Calculated properties

compound & system & functional & remark & Si–H distance in the transition state, breaking bond [angstrom] & imaginary frequency of the transition state (magnitude, rigid slab) [cm-1] & Q_ads^TS (Bader, net) [e] & ΔE_ZPE‡ for the forward reaction [eV] \\
\hline
surface reaction SiH2Cl2* ⟶ SiHCl2* + H* over Si-terminated MnP-type RhSi (011) (b < a < c) bearing 12.6 Si per nm² of precoverage & simulation cell of 1.58 nm² in the surface plane & rev-vdW-DF2 & the search may have missed a lower arrangement of the layer & 1.70 & 40 & -0.44 & -0.09 \\